* W2S3Te (Cm), sheet, 2 layers: optB86b-vdW (remark: doubtful) ionization potential (IP) 5.9 eV
* KLiCu2Cl4 (I222), (001) surface, 8.0 Å film: r2SCAN meta-GGA ionization potential (IP) 5.5 eV
* Ag2SnSe2Te (Cmc21), (010)-oriented surface, 7.5 Å slab: DFT-LDA ionization potential (IP) 5.3 eV
* LaTl5S4 (C2/m), (110)-oriented surface, 8.1 Å slab: r2SCAN meta-GGA ionization potential (IP) 5.2 eV
* InGa2As2Sb (Imm2), (100)-oriented surface, 8.4 Å slab: DFT (PBEsol) ionization potential (IP) 4.8 eV
* KTl2Br3 (Immm), (010)-oriented surface, 16.4 Å slab: HSE06 hybrid DFT ionization potential (IP) 6.0 eV
* WMo2S4Te2 (Cm), two-dimensional crystal, 2 monolayers: r²SCAN+D3(BJ) ionization potential (IP) 5.1 eV
* SiGe (Pnnm), (100) surface, 11.1 Å film, hydrogen-capped: DFT (PBEsol) ionization potential (IP) 4.8 eV
* Sc2V2O7 (C2/m), (010)-oriented surface, 8.9 Å slab: r2SCAN meta-GGA ionization potential (IP) 3.6 eV
* Hf2ZrTiSe8 (P2/m), two-dimensional crystal, number of layers: 1: rVV10 ionization potential (IP) 5.6 eV
* In3GaSe4 (Pm), sheet, 2 layers: rSCAN (remark: doubtful) ionization potential (IP) 6.0 eV
* MgCd2Hg2S5 (Imm2), (100) surface, 8.2 Å film: HSE06 hybrid DFT ionization potential (IP) 6.4 eV
* CdZn3Se2Te2 (Cm), (010)-oriented surface, 8.4 Å slab: DFT (PBEsol) ionization potential (IP) 5.5 eV
* Sr3IrN3 (P63/m), (0001)-oriented surface, 13.1 Å slab: DFT-LDA ionization potential (IP) 2.3 eV
* NaH3O2 (Pbca), sheet, 2 layers: MS1 ionization potential (IP) 5.7 eV
* ThNiPb (F-43m), (110)-oriented surface, 9.3 Å slab: TM ionization potential (IP) 3.5 eV
* vacancy-ordered double perovskite Rb2HfCl6 (Fm-3m), (111) surface, 17.5 Å film: r²SCAN+rVV10 ionization potential (IP) 7.2 eV
* YBiO3 (R-3), (10-11)-oriented surface, 9.8 Å slab: WC ionization potential (IP) 5.4 eV
* TiSnS2Se2 (Imm2), (110)-oriented surface, 10.2 Å slab: HSE06 hybrid DFT (remark: doubtful: this k-mesh is coarse for a metal) ionization potential (IP) 6.4 eV
* Mg2Cr2O7, film with its surfaces parallel to the (110) planes, ~15 Å thick, indexed on the ordered crystal's axes, outermost O replaced by Se: r2SCAN meta-GGA ionization potential (IP) 5.6 eV
* strontium orthosilicate (P21/m), (110)-oriented surface, 7.7 Å slab: HSE06 hybrid DFT ionization potential (IP) 4.7 eV
* MgMnF4 (C2/c), (001)-oriented surface, 5.5 Å slab: r²SCAN+rVV10 ionization potential (IP) 5.9 eV
* CsCeS2 (R-3m), (11-20)-oriented surface, 4.2 Å slab: r2SCAN meta-GGA ionization potential (IP) 2.9 eV
* AgInTiS3 (Cmcm), (010)-oriented surface, 15.1 Å slab: HISS ionization potential (IP) 4.6 eV